formula; space group; system; theory; result
Y₄HgS₂; #63; -; r2SCAN; "elongation ratio of the Wulff shape 1.09; ECS flatness 1.02; fraction of the Wulff shape covered by the predominant {hkl} family 51 %; ⟨γ⟩_Wulff 0.983 J/m²; formation energy at a particle size of 5 nm -1.322 eV atom⁻¹; particle sphericity from the Wulff construction 0.90"
CaLaCrVO₆; #7; -; r2SCAN; "modulus of rigidity 98 GPa; modulus of elasticity in tension 250 GPa"
K₂ZrO₃; #62; (010) surface plane; r2SCAN; E_surf 0.49 J/m²
YPdGa5; P4/mmm; (112) surface; r2SCAN; "H adsorption energy (r2SCAN) -0.06 eV; S adsorption energy (r2SCAN) -1.79 eV; r²SCAN adsorption energy difference ΔE_H* − ΔE_S* 1.73 eV"
ScInS₃; #70; -; r2SCAN+rVV10; volume per atom 21.8 Å^3/atom
ordered Ga₀.₅Al₀.₅Sb; #115; Be interstitial defect; the study of a defect (r2SCAN+rVV10, against HSE06's band edges); "formation energy of the defect with the Fermi level at mid-gap, under growth conditions that favour it 2.60 eV; interstitial E_f at EF = Eg/2 (elemental chemical potential) 2.60 eV"
TiS₃; #11; -; derived from HSE06, and from the study of doping limits (r2SCAN+rVV10, against HSE06's band edges); separation of the n-type and p-type Fermi-level pinning energies 2.76 eV
ordered Ir₂In₀.₉₃₇₅Al₀.₀₆₂₅B₂; #12; -; r2SCAN; heat of formation -0.24 eV atom⁻¹
Cu₃NbTe₂Se₂; #35; (001) surface plane; r2SCAN+rVV10; E_surf 0.59 J/m²
NaCeFe₄As₄; #123; -; r2SCAN; "⟨γ⟩_Wulff 0.52 J/m²; fraction of the Wulff shape covered by the predominant {hkl} family 50 %; ECS flatness 3.213; elongation ratio of the Wulff shape 1; particle sphericity from the Wulff construction 0.74; formation energy at a particle size of 5 nm -0.394 eV atom⁻¹"
Ag₂GeS₃; #9; -; r2SCAN+rVV10; "modulus of rigidity 17 GPa; modulus of elasticity in tension 45 GPa"
Na₂CdSnS₄; #82; -; HSE06; heat of formation -0.90 eV atom⁻¹
NaAuTe; P63/mmc; -; HSEsol; heat of formation -0.58 eV atom⁻¹
La₄Zn₂O; #139; (001) surface plane; r2SCAN+rVV10; E_surf 0.90 J/m²
SrPd₃Cu₂; #191; -; r2SCAN+rVV10; heat of formation -0.37 eV atom⁻¹
CuNbO3F; P-1; -; r2SCAN+rVV10; heat of formation -2.32 eV atom⁻¹
AlSiCN; #156; (112̄0) surface plane; the study of adsorption in HSE06 (starting from r2SCAN's structures); HSE06-calculated hydrogen adsorption energy ΔE_H -0.69 eV
Mg₃Al₄Ir(HPO₄)₄(PO₄)₄·8H₂O; #1; -; r2SCAN; heat of formation -2.01 eV atom⁻¹
CePd₇Au₄; #2; (120) surface plane; RPBE; E_surf 0.83 J/m²
Sr₂TaO₄; #139; -; r2SCAN; "D_calc 6.85 g/cc; energy relative to competing phases 88 meV atom⁻¹; cohesive energy (E_coh) 6.34 eV atom⁻¹; electronic DOS g(EF) 0.26 per eV per atom"
ordered Cd₀.₅Zn₀.₅SnSb₂; #82; Al interstitial defect; the study of a defect (r2SCAN+rVV10, against HSE06's band edges); "formation energy of the defect with the Fermi level at mid-gap, under growth conditions that favour it 2.11 eV; interstitial E_f at EF = Eg/2 (elemental chemical potential) 1.69 eV"
Ta₃AlC₂; #194; (202̄1) surface plane; r2SCAN; E_surf 2.47 J/m²
VBe8Si7As12P4; P1; -; r2SCANh; volume per atom 18.4 Å^3/atom
Mn₅Al; #65; (010) surface plane; r2SCAN; r2SCAN E_ads(N₂, molecular) -1.47 eV